DD-r²SCAN gives Mn substituting for Si in β-SiC (N↑ − N↓ equivalent to 3 μB at q = 0 and 4 μB at q = -1) an acceptor ionization energy (-/0) of 1.76 eV and a (-/0) level's depth below the conduction band minimum of 0.84 eV.

harmonic transition-state theory on optB88-vdW//rev-vdW-DF2 gives the elementary step Si3H8(ads) + I(ads) → SiH3SiH2SiH2(ads) + HI(ads) on Si-terminated TaSi2(10-12) at a precoverage of 6.5 I nm⁻² (1.53 nm² surface supercell) (remark: the same calculation in rev-vdW-DF2 missed its lab check on clean surfaces' barriers; the surface itself rearranges; an adsorbed state may be short-lived; it may split as it lands; the barrier may be too high, as the path starts above the reactants' lowest state; the layer rearranges into a higher form than its reference, and a lower one may exist; the search may have missed a lower arrangement of the layer; a lower path, on which other bonds change too, may exist) a lg(k_f/s⁻¹) at 200 °C, site-normalised, unit coverages of -13.6, a lg(k_f/s⁻¹) at 300 °C, site-normalised, unit coverages of -9.3 and a lg(k_f/s⁻¹) at 400 °C, site-normalised, unit coverages of -6.2.

r²SCAN+rVV10 gives one Kr atom in hydrogenated amorphous Si network (H12Si108) in which 10% of the atoms are H (at one cell's bottleneck, in a ring of 16 Si atoms, centred 1.36 Å from the nearest atom of the undisturbed glass, closest contact Kr to H 2.31 Å) (remark: a learned potential made the glass) a length of the activated jump of 5.8 Å, a largest shift in position of a glass atom from before to after the hop of 0.4 Å, a single-jump E_a from the less stable side (coarser settings) of 1.85 eV and a single-hop migration barrier from the deeper site (coarser settings) of 2.17 eV.

r²SCAN-D4/SMD//B3LYP-D4 with no outer waters gives the aqueous conversion of [Ce(HO2)(O2)(H2O)5]⁺ (roughly capped square antiprismatic, singlet, ligand bound by 3 O and 1 OH, protonated at coordinated O) to [Ce(HO2)(O2)(H2O)4]⁺ (dodecahedral, singlet, ligand bound by 3 O and 1 OH, protonated at coordinated O) (balanced by liquid water; ligand, in any protonation state: peroxide) (remark: not checked against measurements) a standard Gibbs energy change (ΔG°, 25 °C) of -1.0 kJ/mol.

DD-PBE0 on HSE06 geometries predicts that Cr substituting for Al in corundum (Al2O3) (charge +2, spin 1/2, about C1 symmetry, nucleus: Cr with 6 O at 1.68 to 1.98 Å, part of the defect and with the most spin) (remark: transition-metal guests' couplings missed their lab check; the orbital term is left out, and may be large) has a ⁵³Cr isotropic hyperfine parameter a of 28.8 MHz and an anisotropic hyperfine constant b of ⁵³Cr (A∥ = a + 2b) of 26.6 MHz.

hybrid DFT (HSE06) gives Li on C's site in C (Fd-3m) (charge -1, spin 1, about Cs symmetry, nucleus: C with 4 C at 1.53 to 1.55 Å, 2.38 Å from the atom with the most spin, mean of 4 alike) a smallest-magnitude principal component of the carbon-13 HFC tensor of 11.7 MHz, an intermediate-magnitude principal value of the ¹³C hyperfine tensor of 11.8 MHz, a principal ¹³C hyperfine coupling constant of largest magnitude of 18.9 MHz and a core-polarization correction to the ¹³C Fermi-contact hyperfine coupling of -2.26 MHz.

hybrid DFT (HSE06) predicts that the Mg interstitial in orthorhombic Sb2Se3 (No. 62) (remark: a lower state may be missing; the guest may have taken a host atom's site; this method missed its lab check) has a (0/2+) level relative to the valence band maximum of 1.05 eV and a (0/2+) level's depth below the conduction band minimum of 0.39 eV.

HSE06 on r²SCAN geometries predicts that a Zn atom (bonded to 4 O; 3.83 Å from the defect) at interstitial H (charge -1; as a hydroxyl; nearest metals Zn at 2.4 Å, Zn at 2.5 Å, Zn at 2.5 Å, Zn at 2.5 Å and In at 3.1 Å) in amorphous In-Zn-O with In:Zn = 1:2 (remark: such values missed their lab check; a learned potential made the glass; it may ionize in a larger cell; metals trap two of the electrons, and in HSE06 such forms are almost never as stable as charge +1; includes a lasting rearrangement of the glass; the sign means little, as η is near 1) has a zinc-67 quadrupolar coupling C_Q of 42.3 MHz.

r²SCAN ΔSCF on HSE06 geometries predicts that a Si atom (bonded to 1 H at 1.50 Å, 2 Si at 2.34 to 2.35 Å and 1 Ge at 2.40 Å; bonded to the added H; 1.5 Å into the Si0.75Ge0.25 from the Si0.75Ge0.25/SiO2 interface at the channel's upper face) at a Si vacancy with added 3 H (charge -1; 3.2 Å into the Si0.75Ge0.25 from the Si0.75Ge0.25/SiO2 interface at the channel's upper face) in a stack of HfO2/SiO2 on strained Si0.75Ge0.25(001) with the in-plane lattice constant of Si (remark: atoms' shifts narrowly missed their lab check; one small model of the interface; the alloy is an ordered stand-in; the frozen core made Si's shifts 12% too large in test molecules) has a Si 2p binding energy minus its average over interior sites of the Si0.75Ge0.25 without the defect of -0.56 eV.

LAK on r²SCAN geometries gives an O atom (bonded to 3 Ga; 2.39 Å from the defect) at an O vacancy holding one H (charge +1; as H on metal; the missing O was bonded to 2 Ga and 2 Zn; nearest metals Zn at 1.9 Å, Ga at 1.9 Å, Zn at 2.4 Å, Ga at 2.4 Å and Zn at 3.4 Å) in amorphous Ga-Zn-O with Ga:Zn = 2:1 (remark: such values missed their lab check; a learned potential made the glass) a C_Q(¹⁷O) of 4.14 MHz.

r²SCAN+rVV10 predicts that the ligand transfer F* + Al(C2H5)3 → C2H5* + AlF(C2H5)2, which hands C2H5 to a top Si atom (originally bonded to 3 O and 1 F) on a-SiO2 with 4.1 F/nm² (surface unit cell of 1.45 nm²) (remark: this method missed its lab check on barriers; a higher saddle may lie on the way; a more strongly bound state lies off this path; one patch of a glass that a learned potential made; the surface is metastable, as it has a lower form) has a max_(i<j) (E_j − E_i) along the reaction path, including desorption of 0.88 eV.

PBEsol on HSE06 geometries gives Si on Hf's site next to interstitial Li in monoclinic HfO2 (P21/c) (charge 0, spin 1/2, about C1 symmetry, nucleus: O with 1 Li at 1.90 Å and 3 Hf at 2.12 to 2.21 Å, 2.73 Å from the atom with the most spin) (remark: this charge is never the stable one) an isotropic hyperfine parameter a for ¹⁷O of -17.2 MHz, an anisotropic ¹⁷O hyperfine coupling constant b (A∥ = a + 2b) of -4.21 MHz, a ¹⁷O quadrupole coupling constant of 0.84 MHz and a net unpaired spin inside the atomic Voronoi polyhedron of 0.034 electrons.

rev-vdW-DF2//r²SCAN+rVV10 predicts that the reaction Li* + F* + Hdmae(g) → Li(dmae)* + HF(g) (dmae = 2-dimethylaminoethoxide) at a top Li atom (originally bonded to 5 F) on LiF(100) surface (surface unit cell of 1.18 nm²) (remark: not checked against measurements) has a ΔE of ligand uptake of 0.75 eV.

r²SCAN with semicore states gives a Zn atom (bonded to 4 O at 1.89 to 2.20 Å) in amorphous phase of In-Ga-Zn-O with 2:1:3 cation stoichiometry (defect-free, melt-quenched sample 4) (remark: such values missed their lab check; a learned potential made the glass) a zinc-67 quadrupolar coupling C_Q of 29.1 MHz.

r²SCAN+rVV10 gives (Na, In)-codoped w-ZnO with Na on 16.7% and In on 16.7% of cation sites (zero stress, single Zn32Na8In8O48 SQS, lowest-energy unconstrained switching path found, 48 f.u. reversed) (remark: not checked against measurements) an energy barrier for polarization reversal of 19.2 meV per formula unit.

BEEF-vdW on rev-vdW-DF2 geometries predicts that an ordered monolayer of the phosphonic acid C12H27O3P (R-PO(OH)2 → RPO3* + H2, R = dodecyl) on adsorbate-free Cu(111) surface (molecular coverage 5.21 nm⁻², 2 per periodic cell) (remark: not checked against measurements; the molecules pull a cation off the surface, and may etch it) has an energy of reaction per attached molecule starting from the unfunctionalised substrate and the gas (negative if downhill) of -0.61 eV.